DFT results

AM05 gives FeSnSi [I4/mmm, #139] (remark: doubtful: it includes the strain energy of another functional's geometry) an alloy formation enthalpy from the P4/mmm parent compounds FeSi₂ and FeSn₂ of 53.84 meV per atom.